Computed values

compound; symmetry; functional; largest atomic moment [μB]; magnetisation [T]; size of the spin polarisation at Fermi level [%]; lead of parallel spins over the best other order [meV per magnetic atom]
TiMnRuIr; F-43m; r2SCAN+rVV10; 3.76; 0.00; 0.0; -17.2